Within rev-vdW-DF2, Hf$_{4}$O [Pm-3m, #221] is found to have an E$_{form}$ of -1.2 eV/atom.
InAl$_{4}$CuO$_{8}$ [R3m, #160] was studied in r2SCAN+D3(BJ) (remark: without LO-TO splitting), where its highest-frequency Γ mode without LO–TO splitting equals 765 cm-1.